Calculated properties

| crystal | system | method | remark | BDE at 0 K [eV] |
|---|---|---|---|---|
| the gas-phase dissociation MnCl(CO) → Mn(CO) + Cl | - | PBE0-D3(BJ)//ωB97X-D3(BJ) | not checked against measurements; a ligand is only loosely held, with no true bond | 4.48 |
| Cl atom loss from gaseous AsOCl2 to form AsOCl | - | PBE0-D3(BJ)//ωB97X-D3(BJ) | not checked against measurements | 1.46 |
| the gas-phase dissociation isoprene → CH3C(CH2)CHCH + H | parent molecule: 2-methyl-1,3-butadiene | B2GP-PLYP-D3(BJ)//ωB97X-D3(BJ) | not checked against measurements | 4.68 |
| gas-phase dissociation SeCl(OMe) → SeCl + OCH3 | - | ωB97M-V//ωB97X-D3(BJ) | not checked against measurements | 2.25 |
| gas-phase dissociation Rh(hfac)(C2H4)2 → Rh(hfac)(C2H4) + C2H4 | hfac: hexafluoroacetylacetonato | r²SCAN-D4//ωB97X-D3(BJ) | not checked against measurements | 1.96 |
| O atom loss from gaseous ReO2H to form Re(O)H | - | ωB97M-V//ωB97X-D3(BJ) | not checked against measurements; a ground state's spin is unsure | 6.61 |
| H atom loss from gaseous CH3CHF2 to form CH3CF2 | parent molecule: 1,1-difluoroethane | PBE0-D3(BJ)//ωB97X-D3(BJ) | not checked against measurements | 4.07 |
| InF3 + CO dissociation channel of the isolated InF3(CO) molecule | - | ωB97M-V//ωB97X-D3(BJ) | not checked against measurements | 0.47 |